First-principles data

formula, symmetry, theory, calculated electronic band gap [eV], observed
MgGeSiO₅, "C2/c, no. 15", DFT-HSE06, 5.63, -
GaSbO₃, "Pcca, no. 54", DFT-HSE06, 2.69, -
SrVI4, C2/m, DFT-HSE06, 3.75, -
ZrTiCu₂Sn₄, "P4mm, no. 99", DFT-r2SCAN, 0.00, -
ReTe₂, "P-1, no. 2", GW (G0W0@r2SCAN), 0.98, -
BaSrZnTe₃, "Pnma, no. 62", DFT-HSE06, 2.05, -
PuP₅, "P2₁/m, no. 11", DFT-HSE06, 0.52, -
Rb3KCd2H8, P-3m1, DFT-HSE06, 4.76, -
LuY₃O₆, "C2, no. 5", DFT-HSE06, 5.59, -
Ba₅In, "C2/m, no. 12", DFT-r2SCAN, 0.00, -
Rb₂PbCoF₆, "C2/m, no. 12", DFT-HSE06, 5.04, -
YAmN₂, "R-3m, no. 166", DFT-HSE06, 0.00, -
Cs₂PdTeS, "Imm2, no. 44", DFT-HSE06, 1.88, -
zinc-blende AlP, F-43m, DFT-HSE06, 2.29, band gap = 2.5 eV (0 K)
YCoGa3, Pm-3m, DFT-r2SCAN, 0.00, -
ordered CoAs₀.₂₅P₀.₇₅, "Pm, no. 6", DFT-r2SCAN, 0.00, -